DFT results

Experiment gives SiO2 (phase not stated) a mean surface energy of 0.287 J/m². We ran PET-OMat-S (machine-learned potential) on the (001) surface of stishovite (SiO2) (P42/mnm) (16.2 Å film) and found that its E_surf is 2.53 J/m². We ran DFT-r2SCAN on the (11-20) face of L11 NiCu (R-3m) (4.9 Å thick) (remark: doubtful: it includes the strain energy of another functional's geometry) and found that its E_surf is 2.21 J/m². We ran DFT-PBEsol on the (010) face of Sc2GeHfO7 (Cm) (13.2 Å thick) and found that its E_surf is 1.17 J/m². We ran AM05 on the (001) face of KNiS2 (C2/c) (10.2 Å thick) and found that its E_surf is 0.56 J/m². We ran DFT-PBEsol on the (101) face of C16 Zr2Fe (8.3 Å thick) and found that its E_surf is 2.03 J/m². We ran DFT-r2SCAN on the (11-20) surface of Cd4SSeTe2 (R3m) (6.6 Å film) and found that its E_surf is 0.31 J/m². When the (100) face of Mg2SnSiN4 (I-4) (4.7 Å thick) is calculated with PET-MAD-S 1.6 (machine-learned potential), the E_surf is 1.75 J/m². We ran WC on the (111) face of cubic YSn3 (10.7 Å thick) (remark: doubtful: it includes the strain energy of another functional's geometry) and found that its E_surf is 0.53 J/m².